DFT results

1. orthorhombic In₄Te₃ in No. 58, valence-band holes: r2SCAN+SOC (remark: The undoped crystal's own electrons and holes change the coefficient by 10 μV/K or more up to 10¹⁸ per cm³ at 600 K and up to 10¹⁹ at 900 K, and the second set's often at heavier doping and lower temperature too. Those values, of which some even have their sign reversed, hang on the gap, and on giving electrons and holes the same relaxation time. r2SCAN usually makes a gap too narrow. HSE06 gives these bands a gap of 0.44 eV) Seebeck coefficient at 900 K (doping 1e+18 per cm³) -68 μV/K, Seebeck coefficient at 900 K (doping 1e+19 per cm³) 147 μV/K, Seebeck coefficient at 900 K (doping 1e+20 per cm³) 164 μV/K, Seebeck coefficient at 900 K (doping 1e+21 per cm³) 74 μV/K
2. La2Be2O5 in C2/c, electrons: HSE06+SOC highest power factor over relaxation time (300 K) 18 ×10¹⁰ W/(m K² s), highest power factor over relaxation time (600 K) 33 ×10¹⁰ W/(m K² s), highest power factor over relaxation time (900 K) 39 ×10¹⁰ W/(m K² s)